Simulation summary

[B1WC] In₆P₄SbAs (C222, #21) (remark: doubtful: it includes the strain energy of another functional's geometry): energy relative to the composition-weighted average of In₃P₂As and In₃P₂Sb in their I4̄m2 forms = 2.518 meV per atom